Computed values

- amorphous InGaZnO4 of low density (5.24 g/cm³), O atom (neighbours Zn at 1.95 Å (which has 4 O), Zn at 2.06 Å (4 O), In at 2.13 Å (5 O), In at 2.26 Å (4 O); 3.2 Å from the defect) at an O vacancy holding one H (charge 0; as H on metal; the missing O was bonded to 2 In and 1 Ga; nearest metals Ga at 2.0 Å, In at 2.3 Å, In at 2.9 Å, Ga at 3.0 Å and In at 3.5 Å): HSE06 on r2SCAN geometries (remark: not checked against measurements; a learned potential made the glass; it may ionize in a larger cell; this form is never the stable one in HSE06) isotropic ¹⁷O hyperfine coupling -119 MHz, principal ¹⁷O hyperfine value (smallest in size) -109 MHz, principal ¹⁷O hyperfine value (middle in size) -109 MHz, principal ¹⁷O hyperfine value (largest in size) -139 MHz